Simulation summary

Q: What does RPBE give for hexagonal GaZr4N3 in P63/mmc, #194 (compare: mixture)?
A: The RPBE band gap is 0.00 eV.

Task: estimate the band alignment in G0W0 (on r2SCAN's bands) result for a (0 0 1)-oriented surface of orthorhombic ScSbS3 in Pnma, #62.
Answer: ionisation potential of the most stable crystal face from one-shot GW 6.78 eV and electron affinity χ at the G_0W_0 level 4.46 eV